BaAgVTe3 [P21/m], (001) surface, 9.5 Å film by MS1 -> maximum site-projected spin moment 2.077 μ_B
Bi2 I1 Nd1 O4 [P4/mmm, tetragonal] by HSE12s -> maximum site-projected spin moment 2.849 μ_B
Mg1 Pb2 Se3 [P-3m1, trigonal], neutral lead-on-selenium antisite defect (site 4 of 4), 48-atom cell by mTASK -> maximum site-projected spin moment 0.519 μ_B
TlSe-type In<sub>0.5</sub>Ga<sub>0.5</sub>Te, iron-for-gallium substitution, 1 in 8 by HSE06 -> maximum site-projected spin moment 3.528 μ_B